When tetragonal ZrHfCN [P4/mmm] is calculated with DFT-PBEsol, the Debye temperature from elastic constants is 623.0 K.
We ran DFT (LDA) on tetragonal Ni₂YP₂ [I4/mmm] and found that its mean atomic volume is 13.3 A^3/atom.
When rhombohedral AlInNSb [R3m] (with the lattice vectors of InGaNSb) is calculated with DFT-PBEsol (remark: doubtful), the mean Fermi speed is 4.154 10⁵ m/s and the (ρλ)_c is 57.26 10⁻¹⁶ Ω m².
When cubic NiTiSi [F4̄3m] (under uniaxial strain of +1.2% in the [001] direction) is calculated with hybrid DFT (HSE06), the calculated electronic band gap is 1.03 eV.